Simulation summary

- ThSi2-type YSi$_2$ in I4$_1$/amd, -1.5% uniaxial strain along [100]: r²SCAN lattice parameter c 14.69 Å, density ρ 4.191 g cm⁻³, average nearest-neighbour interatomic distance 2.579 Å, minimum distance from Si to its nearest neighbors 2.344 Å, maximum first-shell Si–neighbour separation r$_{max}$ 2.408 Å, mean transverse strain ε$_{trans}$ 0.703 %; vs experimental value: unstrained YSi2 (alpha-ThSi2 type, I41/amd): a = 4.04, c = 13.42 Å; unstrained YSi2 (tetragonal, I41/amd): density 4.39 g/cm³ (theoretical density)
- cubic Fe-Ir compound FeIr$_7$ in Fm-3m: PET-OMat-S (machine-learned potential) (remark: not the ground state) enthalpy of formation 0.0 eV/atom